cyclo-C(CHCH3)CHCHCHCH_ads at the Al/Ni-terminated NiAl(110) surface by rev-vdW-DF2 (remark: this method missed its lab check on binding energies) -> harmonic Gibbs free energy of adsorption at 10 Pa and 200 °C 0.06 eV, harmonic Gibbs free energy of adsorption at 10 Pa and 300 °C 0.36 eV, harmonic Gibbs free energy of adsorption at 10 Pa and 400 °C 0.65 eV
O3 adsorbed on the Ir (111) facet by RPBE//rev-vdW-DF2 (remark: the same calculation in rev-vdW-DF2 missed its lab check on binding energies; some starts fell apart, so it may be short-lived) -> harmonic Gibbs free energy of adsorption at 10 Pa and 200 °C -0.53 eV, harmonic Gibbs free energy of adsorption at 10 Pa and 300 °C -0.28 eV, harmonic Gibbs free energy of adsorption at 10 Pa and 400 °C -0.04 eV
O2 on the Al/Ir-terminated (110) surface of IrAl by rev-vdW-DF2 (remark: this method missed its lab check on binding energies; some starts fell apart, so it may be short-lived) -> harmonic Gibbs free energy of adsorption at 10 Pa and 200 °C -0.09 eV, harmonic Gibbs free energy of adsorption at 10 Pa and 300 °C 0.16 eV, harmonic Gibbs free energy of adsorption at 10 Pa and 400 °C 0.40 eV
SiH3N(C(CH3)(NCH3))(CH3)* on NiSi(111) (Ni/Si termination) by rev-vdW-DF2 (remark: this method missed its lab check on binding energies; some starts fell apart, so it may be short-lived) -> harmonic Gibbs free energy of adsorption at 10 Pa and 200 °C -0.68 eV, harmonic Gibbs free energy of adsorption at 10 Pa and 300 °C -0.33 eV, harmonic Gibbs free energy of adsorption at 10 Pa and 400 °C 0.02 eV
CH2CHCHO adsorbed on Cu(111) by optB88-vdW//rev-vdW-DF2 (remark: the same calculation in rev-vdW-DF2 missed its lab check on binding energies) -> harmonic Gibbs free energy of adsorption at 10 Pa and 200 °C 0.53 eV, harmonic Gibbs free energy of adsorption at 10 Pa and 300 °C 0.81 eV, harmonic Gibbs free energy of adsorption at 10 Pa and 400 °C 1.07 eV
MoO2Cl2 adsorbed on the Mo (321) facet by optB88-vdW//rev-vdW-DF2 (remark: the same calculation in rev-vdW-DF2 missed its lab check on binding energies; some starts fell apart, so it may be short-lived) -> harmonic Gibbs free energy of adsorption at 10 Pa and 200 °C -4.66 eV, harmonic Gibbs free energy of adsorption at 10 Pa and 300 °C -4.37 eV, harmonic Gibbs free energy of adsorption at 10 Pa and 400 °C -4.09 eV
HCN adsorbate on NbSi2(10-12), Si-terminated by rev-vdW-DF2 (remark: this method missed its lab check on binding energies) -> harmonic Gibbs free energy of adsorption at 10 Pa and 200 °C -0.87 eV, harmonic Gibbs free energy of adsorption at 10 Pa and 300 °C -0.60 eV, harmonic Gibbs free energy of adsorption at 10 Pa and 400 °C -0.34 eV
Zn(C2H5)2 adsorbed on Ni(111) by optB88-vdW//rev-vdW-DF2 (remark: the same calculation in rev-vdW-DF2 missed its lab check on binding energies; some starts fell apart, so it may be short-lived) -> harmonic Gibbs free energy of adsorption at 10 Pa and 200 °C 0.03 eV, harmonic Gibbs free energy of adsorption at 10 Pa and 300 °C 0.28 eV, harmonic Gibbs free energy of adsorption at 10 Pa and 400 °C 0.53 eV